First-principles data

- CH/Mo0.5W0.5S2 van der Waals heterostructure: r2SCAN+rVV10 with HSE06 band edges ΔEc (CH relative to Mo0.5W0.5S2) 2.95 eV